Calculated properties

Task: estimate the RPA@PBEsol//r2SCAN+rVV10 result for adsorbed H$_{2}$O on clean MgO(100) (adsorbed without dissociation, 0.71/nm²).
Answer: E$_{ads}$ (negative for stable adsorption) -0.47 eV

Task: estimate the r2SCAN-D4/SMD//B3LYP-D4 result for the aqueous cleavage of the Si-O bond of Si(OSi(OH)3)2F-OSi(OH)3 (a cluster model of SiO2) by water (3 further explicit waters, in pure water, associative path) (remark: this method missed its lab check; in ωB97M-V/SMD it lies below a neighboring minimum, so is no barrier from that side).
Answer: relative Gibbs energy of TS1 (Si-O formation, 25 °C, separated reactants taken as zero) 38.2 kJ mol⁻¹

Task: estimate the r2SCAN ΔSCF on HSE06 geometries result for an O atom (bonded to 3 Hf at 2.01 to 2.16 Å; 5.9 Å into the amorphous HfO2 from the interface) in a stack of amorphous HfO2 on amorphous InGa3Zn2O8 (remark: atoms' shifts narrowly missed their lab check; one small model of the interface; includes this model's interface dipole).
Answer: core-level shift (CLS) of O 1s from its mean binding energy at interior sites of the amorphous InGa$_{3}$Zn$_{2}$O$_{8}$ -0.47 eV

Q: What does optB88-vdW//rev-vdW-DF2 give for the reaction Mo(C6H6)* + O* → Mo* + cyclo[CH(O)CHCHCHCHCH]* on Mo(321) (remark: this method puts whole depositions too far uphill)?
A: The reaction energy at infinite separation of the adsorbed species is 1.66 eV.

Q: What does binary-encounter-Bethe (BEB) theory on Hartree-Fock orbitals with an ωB97M-V threshold give for gaseous Mo(EtCp)(NO) (name: (ethylcyclopentadienyl)(nitrosyl)molybdenum) (remark: not checked against measurements; its ionization threshold is unsure; Hartree-Fock's electronic state may differ from DFT's; a ground state's spin is unsure)?
A: The total ionization cross section at an incident electron energy of 8 eV is 0.249 Å², the total ionization cross section at an incident electron energy of 10 eV is 0.711 Å², the total ionization cross section at an incident electron energy of 12 eV is 1.87 Å², the total ionization cross section at an incident electron energy of 15 eV is 3.92 Å², the total ionization cross section at an incident electron energy of 20 eV is 8.47 Å² and the total ionization cross section at an incident electron energy of 30 eV is 15.5 Å².

Task: estimate the DFT (r2SCAN) result for substitutional magnesium on the zirconium site ($\mathrm{Mg_{Zr}}$) in m-zirconia (charge 0, atom: Zr with 6 O at 2.06 to 2.23 Å, 3.7 Å from the defect).
Answer: net Bader charge on Zr in the ground state 2.63 e and Bader charge difference Δq of Zr (defective minus pristine crystal) -0.03 e

Q: What does rev-vdW-DF2//r2SCAN+rVV10 give for (dimethylamino)trimethylsilane adsorbed on Ge(100) (2×1) reconstructed surface with every dimer atom capped by one H (cell footprint 1.28 nm²) (remark: not checked against measurements)?
A: The ΔE$_{ads}$ for the molecularly adsorbed state (negative = stable) is -0.44 eV.

Q: What does scalar-relativistic MP2 give for an isolated neutral In–Sb atom pair (lowest-energy state found, classical scattering from the repulsive branch, as a function of c.m. collision energy) (remark: not checked against measurements)?
A: The momentum-transfer cross section at 100 eV is 5.42 Å².

Task: estimate the scalar-relativistic MP2 result for an isolated pair of neutral Ge and Tc atoms (lowest electronic state found, relative to the separate atoms) (remark: not checked against measurements).
Answer: interaction energy at a separation of 1.8 Å 0.209 eV and interaction energy at a separation of 2 Å -1.428 eV

Q: What does ωB97M-V//ωB97X-D3(BJ) give for dissociative ionization of gaseous SiCl$_{2}$(NCO) by electron impact to give SiCl$_{2}$ + NCO⁺ + 2 e⁻ (remark: not checked against measurements)?
A: The thermochemical onset at 0 K is 14.65 eV.

Task: estimate the r2SCAN+rVV10 result for Cl substituting for Al at the coincidence interface of Al-terminated θ-CuAl2(001) with two sheets of graphene (substituting on the most open Al site, one solute atom per 1.08 nm², matched at 3:20 surface cells, rotated by 15°, graphene strained by 3.5% and -0.4%) (remark: not checked against measurements; an idealized interface, with no sites tried inside the graphene; the solute relaxes over 1 Å off that site).
Answer: solute segregation energy, referenced to a substitutional site in bulk CuAl$_{2}$ (negative values favour segregation) -2.18 eV

Task: estimate the B2GP-PLYP-D3(BJ)//ωB97X-D3(BJ) result for gaseous TaI4 (name: tantalum tetraiodide) (remark: not checked against measurements; probably a little low, as the bonds to iodine come out too short).
Answer: electron affinity (vertical) 1.94 eV and vertical detachment energy of the anion 2.29 eV

Q: What does rev-vdW-DF2 give for SiCl$_{3}$N(CH$_{3}$)$_{2}$ adsorbed on Si-terminated t-WSi$_{2}$(112) (remark: this method missed its lab check on binding energies)?
A: The harmonic Gibbs free energy of adsorption at 10 Pa and 200 °C is 0.49 eV, the harmonic Gibbs free energy of adsorption at 10 Pa and 300 °C is 0.78 eV and the harmonic Gibbs free energy of adsorption at 10 Pa and 400 °C is 1.07 eV.

Task: estimate the r2SCAN+rVV10 result for a neutral Ge atom on Si's site in clean Si(001)-2×1, calculated in a cell of four dimers (1.18 nm² cell).
Answer: mean length of the Ge atom's bonds to the host (in the sixth atomic layer) 2.39 Å and mean length of the Ge atom's bonds to the host (in the ninth atomic layer) 2.39 Å

Task: estimate the r2SCAN+rVV10 result for the band of the Hf-O stretch of O bonded to Hf and Si (mixed with the motion of the slab's own bonds; one mode per cell) at the reacting site after the step O-H* + Hf(NEtMe)4 → O-Hf(NEtMe)3* + HNEtMe on Si(100)-(2×1), with one OH and one H on each dimer, and every OH on the same side of the row (1.2 nm² cell) (remark: the product may have lower forms).
Answer: average length of the stretching bonds 1.961 angstrom, Cartesian interatomic force constant along the bond 19.3 eV/Å² and relative contribution of the named vibration to the band 42 %

Task: estimate the r2SCAN+rVV10 result for a free-standing (01-12) film of 8 cation layers cut from α (corundum, R-3c) Ga2O3 (indexed on a 5.0 × 5.0 × 13.4 Å cell, with 1 H2O taken up on each face per 27 Å² cell) (remark: not checked against measurements).
Answer: energy relative to the bulk β (C2/m) phase and free H2O at 0 K 172.2 meV per cation and energy of the crystal that it was cut from relative to the bulk β (C2/m) phase -1.3 meV per cation

Q: What does hybrid DFT (HSE06) give for As on Si's site next to a vacancy of O in alpha-quartz SiO2 [P3221] (charge 0, spin 1/2, about C1 symmetry, nucleus: O with 2 Si at 1.62 Å, 1.62 Å from the atom with the most spin, the higher in isotropic coupling's size of 2 such)?
A: The ¹⁷O A-tensor eigenvalue of smallest magnitude is -49.7 MHz, the ¹⁷O principal hyperfine coupling constant (middle by magnitude) is -50.8 MHz, the principal component of A(¹⁷O) with the largest absolute value is -83.6 MHz and the core-polarization contribution to the ¹⁷O isotropic hyperfine coupling constant is 7.88 MHz.

Q: What does ωB97X-D3(BJ) give for gaseous SF4Br⁻ (singlet, anion of: bromotetrafluorosulfur)?
A: The shortest centre–ligand S–F bond distance is 1.569 angstrom, the longest center-to-ligand S–F distance is 1.693 angstrom, the internuclear separation R(S–Br) is 2.736 angstrom, the smallest angle subtended at sulfur by its bromine and fluorine neighbours is 84 °, the largest angle subtended at S by Br and F is 177 ° and the smallest angle between two S–F bonds at the same S atom is 87 °.

Q: What does rev-vdW-DF2//r2SCAN+rVV10 give for the reaction Hf(HCOO)2* + HCOOH(g) → Hf(HCOO)3* + H* (on O) at a top Hf atom (originally bonded to 6 O) on clean monoclinic HfO$_{2}$($\bar{1}$11) surface (simulation cell with a 1.31 nm² cross-section parallel to the surface) (remark: not checked against measurements; a state may be metastable)?
A: The reaction energy of the ligand uptake step is -1.57 eV.

Task: estimate the DFT (r2SCAN) result for a Si dangling bond (backed by two O and one Si) with added F near the interface of SiO2 on Si0.75Ge0.25(110) strained to Si (z = 1.4 Å into amorphous SiO$_{2}$, with z = 0 at interface 1) (remark: one site in one model; the site was built around H, so may be tight; a lower structure may be missing; not checked against measurements).
Answer: dissociation energy for release of a free F atom, defect charge q = 0 in both initial and final states 6.69 eV, energy gain upon attaching an isolated fluorine atom with the electron chemical potential at the VBM of Si$_{0.75}$Ge$_{0.25}$ 6.64 eV, F binding energy E$_{b}$ (free-atom reference, positive if bound, E$_{F}$ at Si$_{0.75}$Ge$_{0.25}$ midgap) 6.69 eV and E$_{b}$ vs. free F atom (E$_{F}$ = E$_{c}$ of Si$_{0.75}$Ge$_{0.25}$, > 0 if bound) 6.69 eV

Task: estimate the HSE06 (relaxed in HSE06) result for F on O's site in amorphous In-Ga-Zn oxide (In:Ga:Zn = 2:1:1) (at an O site originally bonded to Ga at 1.87 Å, In at 2.10 Å, In at 2.25 Å) (remark: a learned potential made the glass; not checked against measurements; one site in one model).
Answer: (+/−) thermodynamic transition level below the conduction band edge -0.92 eV

Q: What does transition-state theory on HSE06-D3(BJ)//r2SCAN+rVV10 give for the reaction Mo(MeCp)(CO)2(NO) → Mo(MeCp)(CO)(NO)* + CO (Mo(MeCp)(CO)2(NO) = dicarbonyl(methylcyclopentadienyl)(nitrosyl)molybdenum) on NH$_{2}$/NH-terminated amorphous Si$_{3}$N$_{4}$ (4.3 NH$_{2}$/nm², 4.3 NH/nm²) (1.16 nm² surface unit cell, gas-phase pressure of 10 Pa) (remark: r2SCAN+rVV10 missed its lab check on sticking probabilities; its edge-sharing tetrahedra may be unusually reactive; one patch of a glass that a learned potential made; the slab has a lower form)?
A: The activation energy for reaction out of the adsorbed state from the Arrhenius equation at 250 °C is 1.26 eV, the log10(k/s⁻¹) from the adsorbed state at 250 °C is 0.4, the log10 of the back-reaction rate constant in s⁻¹ at 250 °C is 6.1 and the log10 of the fraction of impinging molecules that react at 250 °C is -9.1.

Q: What does B2GP-PLYP-D3(BJ)//ωB97X-D3(BJ) give for the gas-phase ion-pair formation e⁻ + As(OEt)2 → As(OEt)⁻ + OEt⁺ (rearranged) + e⁻ (remark: not checked against measurements)?
A: The thermochemical onset at 0 K is 8.51 eV.

Q: What does DFT-PBEsol give for AlN (wurtzite), Mg content 4.17% and Si content 4.17% of cation sites (relaxed lattice parameters and positions (zero stress), one Al$_{44}$Mg$_{2}$Si$_{2}$N$_{48}$ SQS, no configurational averaging)?
A: The static relative permittivity ε$_{r}$ normal to c at constant strain is 8.32 and the static dielectric tensor component ε$_{33}$ at fixed strain is 9.85.